Crystal & Space group & Case & Functional & Result \\
\hline
L12 NbRu$_3$ & - & -1.6% biaxial strain in the (001) plane & CHGNet 0.3.0 (machine-learned potential) & energy relative to the unstrained cell 0.699 meV/atom; mean in-plane stress, positive in tension -0.965 GPa \\
GeN$_2$OSi & #8 & -2.4% biaxial strain in the (100) plane, other dimensions held & PET-MAD-S 1.6+D3(BJ) (machine-learned potential) & energy relative to the unstrained cell 13.21 meV/atom; mean in-plane stress, positive in tension -7.106 GPa \\
HfO$_9$Pb$_3$SnZr & #6 & +1% uniaxial strain along [100], other dimensions held & PET-OMat-S (machine-learned potential) & energy relative to the unstrained cell 0.778 meV/atom; uniaxial stress, positive in tension 1.675 GPa \\
Cd$_3$S$_2$Se & #156 & -1% biaxial strain in the (0001) plane & PET-MAD-S 1.6+D3(BJ) (machine-learned potential) & energy relative to the unstrained cell 1.446 meV/atom; mean in-plane stress, positive in tension -0.888 GPa \\
α2-GaTi$_3$ & - & +0.75% uniaxial strain along [11-20] & PET-MAD-S 1.6+D3(BJ) (machine-learned potential) & energy relative to the unstrained cell 0.298 meV/atom; uniaxial stress, positive in tension 0.861 GPa \\
Cl$_8$Li$_6$Mg & #225 & -1.5% biaxial strain in the (110) plane & DFT (LDA) & energy relative to the unstrained cell 2.301 meV/atom; mean in-plane stress, positive in tension -1.218 GPa \\
CdS$_4$Se$_2$Zn$_5$ & #156 & +1.6% uniaxial strain along [1-100] & MACE-MPA-0+D3(BJ) (machine-learned potential) & energy relative to the unstrained cell 1.218 meV/atom; uniaxial stress, positive in tension 1.135 GPa \\
Ga$_4$SSe$_2$Te & #156 & +0.5% uniaxial strain along [11-20] & SevenNet-l3i5+D3(BJ) (machine-learned potential) & energy relative to the unstrained cell 0.097 meV/atom; uniaxial stress, positive in tension 0.247 GPa \\